Calculations on the reaction Al(CH3)Cl* → Al(CH3)* + Cl* on W(110) with harmonic transition-state theory on RPBE//rev-vdW-DF2 (remark: a bond is so stretched that an adsorbate may be little more than its pieces) yield a decadic logarithm of the forward rate coefficient in s⁻¹ at 200 °C of 12.3, a decadic logarithm of the forward rate coefficient in s⁻¹ at 300 °C of 12.3 and a decadic logarithm of the forward rate coefficient in s⁻¹ at 400 °C of 12.3. With PBE0-D3(BJ), we obtain for gaseous Ti(SiH3)(OMe)3 a Ti-Si bond distance, center to ligand of 2.580 Å, a Ti-O bond distance, center to ligand of 1.765 Å, an IAO partial charge of the central Ti atom of 1.29 e and a net atomic charge of the central titanium atom by Bader partitioning of 2.06 e.